Computed values

With GGA-PBEsol, we obtain for NbSnO4 (Cmmm) (3 GPa) a density of states within about 0.2 eV of the Fermi level of 0.267 states/eV per atom.

Calculations on SnSiGe2 (P63mc) with r²SCAN yield a density of states within about 0.2 eV of the Fermi level of 0.019 states/eV per atom.

Calculations on SnTiTe4 (P-3m1) (at 3 GPa) with DFT-LDA yield a density of states within about 0.2 eV of the Fermi level of 0.554 states/eV per atom.

With GGA-PBE, we obtain for SiBC (P-6m2) (in the unit cell of GaBC) a density of states within about 0.2 eV of the Fermi level of 0.273 states/eV per atom and a mean Fermi velocity of 10.32 10⁵ m/s.

Calculations on Zr2CAl MAX phase (P63/mmc) with GGA-PBEsol yield a density of states within about 0.2 eV of the Fermi level of 0.342 states/eV per atom.

With GGA-PBEsol, we obtain for an ultrathin sheet of TiOBr a density of states within about 0.2 eV of the Fermi level of 0.518 states/eV per atom.

Calculations on ordered Hf0.25Ti0.75N (Cmmm) ([100]–[010] shear strain: +1.5%) with GGA-PBE yield a density of states within about 0.2 eV of the Fermi level of 0.416 states/eV per atom.

Calculations on VCoB2 (I-4m2) (5 GPa) with optB88-vdW yield a density of states within about 0.2 eV of the Fermi level of 0.493 states/eV per atom.